{"compound": "Ru2YP2", "space_group": "I4/mmm, tetragonal", "method": "r2SCAN meta-GGA", "C11 [GPa]": 347, "C12 [GPa]": 133, "C13 [GPa]": 94.8, "C33 [GPa]": 238, "C44 [GPa]": 94.6, "C66 [GPa]": 158}
{"compound": "Mg2Y3La", "space_group": "P4/mmm, tetragonal", "method": "r2SCAN meta-GGA", "maximum ρλ over the transport axes [×10⁻¹⁶ Ω m²]": 27.7, "degree of spin polarization of the current [%]": -5}
{"compound": "SrCaMnTiO6", "space_group": "P21", "method": "r2SCAN+U", "principal component of the electric field gradient at the strontium site [×10²¹ V/m²]": -3.35, "electric field gradient asymmetry η at the strontium nucleus": 0.59, "unsigned quadrupole coupling constant (QCC) of Sr [MHz]": 24.7, "highest-frequency Sr NQR line [MHz]": 4.00, "principal component of the electric field gradient at the calcium site [×10²¹ V/m²]": -1.47, "electric field gradient asymmetry η at the calcium nucleus": 0.60}
{"compound": "Ba3Pd2In", "space_group": "P21/c", "method": "r2SCAN meta-GGA", "bare plasma frequency ωpl [eV]": 1.47, "rms Fermi velocity ⟨v_F²⟩^(1/2) [×10⁵ m/s]": 1.95, "resistivity–mean free path product (ρλ) [×10⁻¹⁶ Ω m²]": 48.3, "plasma frequency along the direction where it is lowest [eV]": 1.19, "maximum plasma frequency [eV]": 1.74, "resistivity scaling figure of merit ρλ for the best axis [×10⁻¹⁶ Ω m²]": 35.9}
{"compound": "TlHgSbTe3", "space_group": "Cmc21", "method": "r2SCAN+rVV10", "average Bader charge of Tl [e]": 0.50, "average Bader charge of Hg [e]": 0.08, "average Bader charge of Sb [e]": 0.65, "average Bader charge of Te [e]": -0.41}
{"compound": "SnAg5Se5", "space_group": "C2/m, monoclinic", "method": "r2SCAN meta-GGA", "distance between the nearest silver and selenium atoms [Å]": 2.59, "distance between the nearest tin and selenium atoms [Å]": 2.72}
{"compound": "Ag2Ti", "space_group": "P6/mmm, hexagonal", "method": "r2SCAN meta-GGA", "unscreened intraband plasma energy [eV]": 4.75, "lowest bare plasma energy over all polarisations [eV]": 4.19, "lowest plasmon frequency [eV]": 10.12, "plasmonic FOM (−Re ε/Im ε) at 633 nm": 0.64, "percentage of solar radiation absorbed by an opaque slab [%]": 39, "visible light transmission (VLT) through a 10 nm film [%]": 29}
{"compound": "La2YBi2", "space_group": "P4/mbm", "method": "r2SCAN+rVV10", "log-log slope of magnetic moment versus volume": 3.39, "bulk modulus under hydrostatic loading [GPa]": 53.9}